Simulation summary

Formula	Space group	Method	Remark	Result	experiment
CaPtO3(011) (Cmcm) with a Ni3Sn4(100) (C2/m) overlayer	-	r2SCAN+rVV10	-	minimum distance across the interface d_min 1.79 Å; interface dipole barrier -1.28 eV	-
Pt3Ag/a-Al2O3	-	r2SCAN with HSE06 band edges	a learned potential made the glass; doubtful	φBp 3.54 eV	-
Ba3MgNb2O9(11-20) (P-3m1) grown on CdS(110) (F-43m)	-	r2SCAN+rVV10 with HSE06 band edges	-	valence band lineup (film measured from the substrate) -1.38 eV; conduction band lineup (film measured from the substrate) 0.773 eV	-
MgO(100) (Fm-3m) with a WSi2(001) (I4/mmm) overlayer	-	r2SCAN+rVV10	-	minimum distance across the interface d_min 1.75 Å; interface dipole barrier 1.94 eV	-
SrH2(100) (Pnma) with a WTe2(001) (Pmn21) overlayer	-	r2SCAN+rVV10	-	minimum distance across the interface d_min 3.00 Å; interface dipole barrier -0.115 eV	-
InAs(110) (F-43m) grown on PbTi3O7(100) (P21/m)	-	r2SCAN+rVV10 with HSE06 band edges	-	valence band lineup (film measured from the substrate) 1.58 eV; conduction band lineup (film measured from the substrate) -1.41 eV	-
Cu2O(110) (Pn-3m) with a C(110) (Fd-3m) overlayer	-	r2SCAN+rVV10	-	minimum distance across the interface d_min 1.97 Å	-
CdTe(110) (F-43m) with a MgO(100) (Fm-3m) overlayer, lattice match 2	-	r2SCAN+rVV10	-	work per unit area to separate the interface into two free surfaces 0.232 J/m²; minimum distance across the interface d_min 3.18 Å; interface dipole barrier -0.219 eV	-
I4/mcm Hf2Si(001) on Fd-3m TiW(100) [bcc (100)]	-	r2SCAN+rVV10	-	work per unit area to separate the interface into two free surfaces 4.76 J/m²; minimum distance across the interface d_min 2.54 Å; contact potential difference Φ(film) − Φ(substrate) 1.03 eV	-
GeTe(11-20) (R3m) with a NiAl(110) (Pm-3m) overlayer	-	r2SCAN+rVV10	this method failed a lab check: work of separation	work per unit area to separate the interface into two free surfaces 1.24 J/m²	-
W(110) on Sr-ended SrHfO3(101) (orthorhombic perovskite structure)	-	r2SCAN+rVV10	-	interface spacing 2.40 Å	-
Zr(0001) (P63/mmc) with a Nb3Te4(10-10) (P63/m) overlayer	-	r2SCAN+rVV10	-	work per unit area to separate the interface into two free surfaces 2.05 J/m²; minimum distance across the interface d_min 2.59 Å; contact potential difference Φ(film) − Φ(substrate) 0.0157 eV	-
Ba3Lu4O9	R32, rhombohedral	DFT-r2SCAN	-	rigidity modulus 58 GPa; E-modulus 150 GPa	-
Fm-3m Rh(100) on F-43m GaSb(100)	-	r2SCAN+rVV10 with HSE06 band edges	this method failed a lab check: a barrier's change between two metals on one substrate	φBn 0.702 eV; φBp -0.0881 eV	-
Pnma CoB(210) on I-42d CaGeN2(001)	-	r2SCAN+rVV10	this method failed a lab check: work of separation	work per unit area to separate the interface into two free surfaces 2.96 J/m²	-
Fm-3m Al(100) on P42/mbc PdSe(001)	-	r2SCAN+rVV10 with HSE06 band edges	this method failed a lab check: a barrier's change between two metals on one substrate	φBn 0.185 eV; φBp 0.723 eV	-
P63/mmc Ti3AlC2(0001) on Fm-3m Au(111)	-	r2SCAN+rVV10	-	work per unit area to separate the interface into two free surfaces 4.24 J/m²; minimum distance across the interface d_min 2.66 Å; contact potential difference Φ(film) − Φ(substrate) -0.386 eV	-
PbSe(100) (Fm-3m) with a RbBr(100) (Fm-3m) overlayer	-	r2SCAN+rVV10	-	work per unit area to separate the interface into two free surfaces 0.263 J/m²; minimum distance across the interface d_min 3.24 Å; interface dipole barrier -0.542 eV	-
Ge/In0.1875Ga0.8125P0.625Sb0.375 on Ge(110)	-	HSE06 + spin-orbit coupling	-	valence band lineup (first layer measured from the second layer) 0.241 eV; calculated bandgap of the first layer 0.716 eV	-
V5Si3	I4/mcm	DFT-r2SCAN	-	rigidity modulus 130 GPa; E-modulus 323 GPa	shear modulus = 101 GPa, Young's modulus = 257 GPa (D8m)
junction between ZnS0.3125Se0.1875Te0.5 and GaAs (substrate: In0.3125Ga0.6875As(110))	-	HSE06 + spin-orbit coupling	this method failed a lab check: barrier for electrons	conduction band lineup (second layer measured from the first layer) -0.662 eV	-
bilayer ZrBr	-	r2SCAN+rVV10	this method failed a lab check: normal stiffness	out-of-plane interlayer force constant per unit area 55.9 GPa/nm	-
TeO2(101) (P41212) grown on RbSmSe2(10-14) (R-3m)	-	r2SCAN+rVV10 with HSE06 band edges	4f levels left out	valence band lineup (film measured from the substrate) -1.89 eV; conduction band lineup (film measured from the substrate) -0.281 eV	-
Fm-3m Cu(111) on I-42d AgGaS2(110), fit 4	-	r2SCAN+rVV10	this method failed a lab check: work of separation	work per unit area to separate the interface into two free surfaces 1.40 J/m²	-
GdScO3(110) (Pnma) with a HfZrO4(001) (P-1) [baddeleyite (001)] overlayer	-	r2SCAN+rVV10	-	work per unit area to separate the interface into two free surfaces 2.50 J/m²; minimum distance across the interface d_min 2.04 Å; interface dipole barrier 0.180 eV	-
WSeTe/WSSe heterobilayer	-	HSE06 with r2SCAN's spin-orbit shift	-	calculated bandgap of the bottom layer 1.90 eV; calculated bandgap of the top layer 1.49 eV	-
BiTeCl/In2Se3-oct heterobilayer	-	r2SCAN+rVV10	-	Eb 10.2 meV/Å²; interlayer separation 3.35 Å; interfacial dipole step ΔV -0.0466 eV	-
BaMg2Sb2(0001) (P-3m1) with a NbPd3(112) (I4/mmm) overlayer	-	r2SCAN+rVV10	this method failed a lab check: work of separation	work per unit area to separate the interface into two free surfaces 1.85 J/m²	-
PtS2(0001) (P-3m1) grown on Cu2CdSiTe4(001) (I-42m)	-	r2SCAN+rVV10 with HSE06 band edges	-	valence band lineup (film measured from the substrate) -0.701 eV; conduction band lineup (film measured from the substrate) -0.641 eV	-
BiTeI/WSi2N4 heterobilayer	-	r2SCAN+rVV10	-	Eb 14.3 meV/Å²; interlayer separation 3.51 Å; interfacial dipole step ΔV 0.0834 eV	-
Li3N(10-10) (P6/mmm) grown on CuAlS2(110) (I-42d)	-	r2SCAN+rVV10 with HSE06 band edges	-	valence band lineup (film measured from the substrate) 1.89 eV; conduction band lineup (film measured from the substrate) 0.762 eV	-
ZrSiO4(110) (I41/amd) with a Ta3N5(110) (Cmcm) overlayer	-	r2SCAN+rVV10	-	work per unit area to separate the interface into two free surfaces 1.13 J/m²; minimum distance across the interface d_min 2.08 Å; interface dipole barrier -0.133 eV	-